[hybrid DFT (HSE06)] Sr2YbTaO6 in #14: calculated direct band gap = 5.21 eV
[DFT (r2SCAN)] UO3 in #19: formation energy from the elements = -3.2 eV per atom [experimental value: UO3 (orthorhombic): formation enthalpy = -1223.8 kJ/mol, or -3.171 eV/atom (298 K)]